DFT results

Crystal & Case & Functional & Remark & V_built-in (top-electrode minus bottom-electrode electron barrier, zero electric displacement) [V] \\
\hline
ferroelectric Pca2_1 Hf₀.₅Zr₀.₅O₂(001) film sandwiched between Ti-terminated TiN(111) electrodes under short-circuit conditions & 8 cation planes thick, ordered alloy, rock-salt TiN strained to fit the film, abrupt single-domain model, polarization counted from cubic fluorite, with 1/2 F added for each outermost cation at its top interface & r²SCAN+rVV10 & not checked against measurements; sensitive to spin; such voltages were far off in lab checks, mostly with the wrong sign & 0.06 \\